clean (100) surface of TiN, tricarbonyl(trimethylenemethane)ruthenium adsorbed on a full inhibitor layer of octylphosphonic acid (bound by OctPO3H2 → PC8H18O3* + ½ H2; 5.0 per nm²), less one molecule per cell,, 1.78 nm² cell, gas at 10 Pa by transition-state theory on rev-vdW-DF2//r²SCAN+rVV10 (remark: not checked against measurements; its electronic state is in doubt; with estimated vibrations) -> log10 θ_mol,eq (fractional, non-reactive) at 250 °C -10.2
hydroxylated monoclinic HfO2(-111), with 2.3 terminal OH and 2.3 bridging OH per nm², MoCl5 adsorbed on a full inhibitor layer of aniline (bound by aniline + OH* → C6H6N* + H2O; 4.6 per nm²), 1.31 nm² cell, gas at 10 Pa by transition-state theory on HSE06-D3(BJ)//r²SCAN+rVV10 (remark: not checked against measurements; with estimated vibrations) -> log10 θ_mol,eq (fractional, non-reactive) at 400 °C -8.6
clean W(110), (diisopropylamino)silane adsorbed on a full inhibitor layer of butanethiol (bound by BuSH → C4H9S* + ½ H2; 6.1 per nm²), less one molecule per cell,, 1.48 nm² cell, gas at 10 Pa by transition-state theory on optB88-vdW//r²SCAN+rVV10 (remark: not checked against measurements; the reference layer relaxed to a lower form; with estimated vibrations) -> log10 θ_mol,eq (fractional, non-reactive) at 250 °C -7.8
Si-H-terminated α-cristobalite SiO2(101) (4.9 groups/nm²), tetrakis(ethylmethylamido)hafnium adsorbed, 1.63 nm² cell, gas at 10 Pa by transition-state theory on optB88-vdW//r²SCAN+rVV10 (remark: not checked against measurements) -> log10 θ_mol,eq (fractional, non-reactive) at 250 °C -6.6
clean Ru(0001), bis(ethylcyclopentadienyl)ruthenium adsorbed on a full inhibitor layer of pinacolborane (bound by HBpin → BC6H12O2* + ½ H2; 2.5 per nm²), 1.57 nm² cell, gas at 10 Pa by transition-state theory on rev-vdW-DF2//r²SCAN+rVV10 (remark: not checked against measurements; with estimated vibrations) -> log10 θ_mol,eq (fractional, non-reactive) at 250 °C -9.9
clean Cu(111), dicarbonyl(cyclopentadienyl)cobalt adsorbed on a full inhibitor layer of butanethiol (bound by BuSH → C4H9S* + ½ H2; 6.1 per nm²), less one molecule per cell,, 1.48 nm² cell, gas at 10 Pa by transition-state theory on r²SCAN+rVV10 (remark: not checked against measurements; with estimated vibrations) -> log10 θ_mol,eq (fractional, non-reactive) at 250 °C -9.2